Computed values

β-Ga2O3, F dopant on an O site complexed with a Ti dopant on a Ga site, charge +1, spin 1/2, on the O site with 3 Ga at a mean 1.91 Å and the Ga site with 6 O at a mean 2.00 Å, about C1 symmetry, nucleus: F with 1 Ga at 1.93 Å and 1 Ti at 2.14 Å, part of the defect, 2.14 Å from the atom with the most spin
functional: PBEsol on HSE06 geometries
Voronoi atomic spin population ρ: 0.021 electrons